First-principles data

We ran r2SCAN on an In atom (bonded to 6 O; 3.83 Å from the defect) at interstitial H (charge -1; as H on metal; nearest metals Ga at 1.5 Å, In at 2.3 Å, Ga at 3.4 Å, Ga at 3.7 Å and Zn at 3.8 Å) in amorphous indium gallium zinc oxide with an atomic ratio of In:Ga:Zn = 3:2:1 (remark: not checked against measurements; a learned potential made the glass; usually not the lowest form at this charge; includes a lasting rearrangement of the glass; without the cell's charged background, about 0.2 eV higher per unit of positive charge; with the core hole its sign may differ) and found that its initial-state contribution to the In 1s binding energy shift from the average over In atoms in the defect-free film is -0.09 eV and its initial-state In 1s core-level binding energy shift relative to the same atom in the defect-free structure is -0.49 eV.
When C_i in cubic zinc monosulfide is calculated with DD-RSH-CAM, the C–S nearest-neighbour bond length for charge +4 is 1.70 Å, the C–S nearest-neighbour bond length for charge +3 is 1.74 Å, the C–S nearest-neighbour bond length for charge +2 is 1.69 Å, the C–S nearest-neighbour bond length for charge +1 is 1.58 Å, the C–S nearest-neighbour bond length for charge 0 is 1.65 Å and the C–S nearest-neighbour bond length for charge -1 is 1.70 Å.
We ran r2SCAN on a Ga atom (bonded to 4 O; 2.72 Å from the defect) at an O vacancy (charge +2; the missing O was bonded to 2 Ga and 1 Zn; nearest metals Ga at 1.8 Å, Zn at 1.9 Å, Ga at 2.7 Å, Ga at 2.7 Å and Ga at 3.4 Å) in amorphous In-Ga-Zn oxide (In:Ga:Zn = 2:1:1) (remark: not checked against measurements; a learned potential made the glass; without the cell's charged background, about 0.2 eV higher per unit of positive charge; with the core hole its sign may differ) and found that its initial-state contribution to the Ga 1s binding energy shift from the average over Ga atoms in the defect-free film is 0.63 eV and its initial-state Ga 1s core-level binding energy shift relative to the same atom in the defect-free structure is 0.34 eV.
When Al on Ga's site next to a vacancy of Ga in wurtzite GaN (space group P63mc) (charge -2, C1 symmetry, further mode above the host's phonon bands: the 4th highest of 4, largest on an N with 3 Ga as neighbours) is calculated with r2SCAN, the vibrational frequency in the harmonic approximation is 763 cm-1.
When MoO2Cl2* → MoOCl2* + O* on H-precovered, Si-terminated Mo3Si(110) (14.8 H/nm²) (lateral cell area: 1.35 nm²) is calculated with harmonic transition-state theory on RPBE//rev-vdW-DF2 (remark: the layer rearranges into a higher form than its reference, and a lower one may exist; a lower path, on which other bonds change too, may exist; may be too fast, as any rise to the separated fragments isn't counted), the log10 of the reactive sticking probability at 300 °C, assuming no blocking by the layer is -9.3.
When an extra Ni atom in amorphous La2Hf2O7 (charge +2, Fermi level at mid-gap, mean over cells' lowest sites) is calculated with r²SCAN+rVV10 on r²SCAN geometries (remark: not checked against measurements; a learned potential made the glass), the solution energy referenced to bulk Ni is 0.99 eV and the solution energy (atomic Ni reference) is -3.85 eV.
We ran B3LYP-D4/C-PCM on the second transition state of Si-N bond rupture in the wet etching of SiCN by aqueous H2F3⁻ (cluster model Si(CH2SiH3)(OH)2-NHSiH3) (3 further explicit waters, etchant at 1 mol/L, associative path; at this point: Si-N breaks) and found that its interatomic distance r(Si-N) for the bond to the departing group is 2.418 Å and its absolute value of the imaginary frequency is 121 cm-1.
When interstitial H2 in amorphous Ga-Zn-O (Ga:Zn = 1:5) (averaged over void-adjacent sites) is calculated with HSE06 + transition-state theory with r²SCAN prefactors (remark: a learned potential made the glass; not checked against measurements), the log10 of the lowest-barrier hop's rate per second, charge 0, H2 moving to another site, at 100 °C is 0.3, the log10 of the lowest-barrier hop's rate per second, charge 0, H2 moving to another site, at 250 °C is 3.7 and the log10 of the lowest-barrier hop's rate per second, charge 0, H2 moving to another site, at 400 °C is 5.6.